Calculated properties

* cubic NbRhCo4 (No. 216): TM enthalpy of formation -0.16 eV per atom
* monoclinic Be2Zn3CdSe2Te4 (No. 5), -1% [100] uniaxial strain: PET-OMat-S (machine-learned potential) (remark: without LO-TO splitting) ω_max(Γ) 454 cm^-1
* ZrPtSSe3 (P3m1), +2.25% biaxial strain in the (0001) plane, other dimensions held: SCAN+rVV10 strain-induced change in total energy 12.66 meV/atom, average in-plane stress (tensile positive) 3.856 GPa
* monoclinic Pb2Zn2Se3Te (No. 5): MACE-MPA-0 (machine-learned potential) minimum optical phonon frequency ω_min at the Γ point (imaginary modes negative) 24.33 cm^-1
* monoclinic La6N4TeS (No. 12): MACE-MPA-0 (machine-learned potential) bulk modulus 87 GPa
* CaZrPt2 (P4/mmm): DFT-PBEsol bulk modulus 103 GPa
* tetragonal SrMgPd2Zn (No. 119): DFT-r2SCAN enthalpy of formation -0.58 eV per atom
* trigonal LaAuZnAs2 (No. 156): DFT-HSE06 minimum optical phonon frequency ω_min at the Γ point (imaginary modes negative) 45.93 cm^-1
* orthorhombic CdBe3SeTe3 (No. 38): DFT-HSE06 enthalpy of formation -0.54 eV per atom
* orthorhombic HfZn5 (No. 65): HSE12s electronic density of states near the Fermi level (within about 0.2 eV) 0.298 states/eV per atom
* tetragonal La2NiAg (No. 123): DFT-r2SCAN in-plane ρλ product 9.646 10⁻¹⁶ Ω m², ρ0 × λ (∥ c) 11.02 10⁻¹⁶ Ω m²
* SnGeS4 (P21): DFT-HSE06 mean atomic volume 27.9 Å3/atom